## vacant N site near the interface of Si$_{3}$N$_{4}$ on both polar faces of GaN, a-Si$_{3}$N$_{4}$/GaN(0001) Ga-face, interface 1, 3.7 Å into the a-Si$_{3}$N$_{4}$, site bonded to 3 Si
HISS results
remark: one site in one model; shallow levels aren't counted; the defect moves or rebonds away from this site; includes a wider rearrangement of the stack
energetically favoured charge state with E$_{F}$ at the top of the GaN valence band: 1 e
charge state with the lowest formation energy for E$_{F}$ at the CBM of GaN: -1 e

## Ga vacancy near the interface of Al2O3 on GaN(0001), 0.8-Å depth in GaN relative to interface 1, (0001) (Ga-polar) GaN face adjoining Al$_{2}$O$_{3}$, bonded to 3 N plus 1 O atoms
HISS results
remark: one site in one model; shallow levels aren't counted; the defect moves or rebonds away from this site; includes a wider rearrangement of the stack
energetically favoured charge state with E$_{F}$ at the top of the GaN valence band: 4 e
charge state with the lowest formation energy for E$_{F}$ at the CBM of GaN: -3 e

## N dangling bond (backed by three Ga) with added H near the interface of Al2SiO5 on GaN(0001), 1.2 Å from the Al$_{2}$SiO$_{5}$/N-face GaN(000$\bar{1}$) interface (interface 2), on the GaN side
DFT-r2SCAN results
remark: one site in one model; shallow levels aren't counted; a lower structure may be missing
energetically favoured charge state with E$_{F}$ at the top of the GaN valence band: 1 e
charge state with the lowest formation energy for E$_{F}$ at the CBM of GaN: 0.00 e

## an O vacancy near the interface of SiO2 on the polar faces of GaN, 5.9 Å into the amorphous SiO2 from interface 2, the N face, (000-1), of GaN against SiO2, at a site bonded to 2 Si
TASK results
remark: one site in one model; shallow levels aren't counted; includes a wider rearrangement of the stack
energetically favoured charge state with E$_{F}$ at the top of the GaN valence band: 2 e
charge state with the lowest formation energy for E$_{F}$ at the CBM of GaN: 0.00 e

## N vacancy near the heterointerface of Al$_{0.25}$Ga$_{0.75}$N grown pseudomorphically on GaN(0001), 1.6 Å into the Al0.25Ga0.75N from interface 2, the N face, (000-1), of GaN against Al0.25Ga0.75N, at a site bonded to 1 Al + 3 Ga
TASK results
remark: one site in one model; shallow levels aren't counted
energetically favoured charge state with E$_{F}$ at the top of the GaN valence band: 1 e
charge state with the lowest formation energy for E$_{F}$ at the CBM of GaN: -1 e